Calculated properties

SiO2(101) (α-cristobalite, single SiOH: 4.9 nm⁻²), O atom (bonded to C and Hf; one of 4 alike) of intact adsorbed Hf(OEt)4, adsorbed at an areal density of 0.61/nm² | r2SCAN+rVV10 (remark: at best metastable, as a reacted form is lower) | oxygen–carbon bond length: 1.40 angstrom | oxygen–hafnium bond length: 1.91 angstrom | Δz above the uppermost heavy atom of the adsorbate-free surface: 2.9 angstrom
O(2×1)/Mo(110) with threefold-hollow adsorption at θ_O = 0.5, O atom (bonded to C and Hf; one of 2 alike) of intact adsorbed Hf(OMe)4, adsorbed at an areal density of 0.89/nm² | r2SCAN+rVV10 | oxygen–carbon bond length: 1.40 angstrom | oxygen–hafnium bond length: 1.92 angstrom | Δz above the uppermost heavy atom of the adsorbate-free surface: 3.0 angstrom